DFT results

Ba2NdAlO5 (space group No. 4), (10-1) face by r2SCAN+rVV10 (remark: 4f levels left out) -> electron affinity χ from a semilocal functional 1.17 eV, IE (semilocal DFT) 5.61 eV
copper(II) metavanadate (space group No. 64) by r2SCAN+rVV10 -> magnetization M 0.00 Bohr magnetons per atom
CsTeO3F (space group No. 14) by r2SCAN+rVV10 -> bulk modulus B 27 GPa
Th6Zn3Ga2Al2Si7 (space group P3m1) by DFT (r2SCAN) -> bulk modulus B 104 GPa